With r²SCAN, we obtain for Ba$_{2}$Au$_{4}$Sn$_{3}$Bi (space group P-4m2) a states at the Fermi level of 0.45 per eV per atom.

With r²SCAN, we obtain for HfPt6Al (space group P4/mmm) a states at the Fermi level of 0.49 per eV per atom.

With r2SCAN+rVV10, we obtain for K6O3Cl (space group P21/m) a states at the Fermi level of 0.63 per eV per atom.

With r²SCAN, we obtain for Ba$_{3}$Rh$_{4}$Sn$_{4}$ (space group I-43m) a states at the Fermi level of 0.51 per eV per atom.

Calculations on Mg$_{4}$PdPt$_{3}$ (space group R-3m) with r²SCAN yield a states at the Fermi level of 0.37 per eV per atom.

With r²SCAN, we obtain for La$_{8}$CoSn$_{2}$ (space group C2/m) a states at the Fermi level of 0.80 per eV per atom.

Calculations on Ag$_{2}$Nb$_{3}$TeS$_{6}$ (space group Amm2) with r²SCAN yield a states at the Fermi level of 0.33 per eV per atom.

With r²SCAN, we obtain for Y$_{3}$Sc (space group Imm2) a states at the Fermi level of 0.87 per eV per atom.

With r²SCAN, we obtain for Mg4RhAu (space group C2/m) a states at the Fermi level of 0.30 per eV per atom.

Calculations on CeZnGa (space group P63/mmc) with r²SCAN yield a states at the Fermi level of 0.32 per eV per atom.

With r2SCAN+rVV10, we obtain for Ni$_{2}$InTe$_{3}$ (space group P-3m1) a states at the Fermi level of 0.40 per eV per atom.

Calculations on La5Ag2 (space group C2/c) with r²SCAN yield a states at the Fermi level of 0.95 per eV per atom.

With r²SCAN, we obtain for MgTiNiCu (space group F-43m) a states at the Fermi level of 0.79 per eV per atom.

Calculations on V$_{3}$NiIr$_{2}$ (space group Cmmm) with r²SCAN yield a states at the Fermi level of 0.85 per eV per atom.

With r²SCAN, we obtain for Mg$_{4}$InSn (space group P4/mmm) a states at the Fermi level of 0.28 per eV per atom.

With r²SCAN, we obtain for ScNi$_{4}$Ga (space group F-43m) a states at the Fermi level of 0.74 per eV per atom.

With r²SCAN, we obtain for Ti₄IrBi₂ (space group I4/mcm, tetragonal) a states at the Fermi level of 0.37 per eV per atom.

Calculations on Sc$_{3}$CuGa$_{2}$ (space group P4/mmm) with r²SCAN yield a states at the Fermi level of 0.52 per eV per atom.

Calculations on ScTi$_{5}$C$_{6}$ (space group C2/m) with r²SCAN yield a states at the Fermi level of 0.22 per eV per atom.

Calculations on CeCu₂Al₃ (space group P6/mmm, hexagonal) with r²SCAN yield a states at the Fermi level of 0.40 per eV per atom.

Calculations on RbHg3F9 (space group P6/mmm) with r²SCAN yield a states at the Fermi level of 0.31 per eV per atom.

With r²SCAN, we obtain for Hf$_{2}$VGa$_{2}$ (space group P4/mbm) a states at the Fermi level of 0.31 per eV per atom.

With r2SCAN+rVV10, we obtain for Y4SiI5 (space group C2/m) a states at the Fermi level of 0.34 per eV per atom.

Calculations on MgNiRh2 (space group P4/mmm) with r²SCAN yield a states at the Fermi level of 0.57 per eV per atom.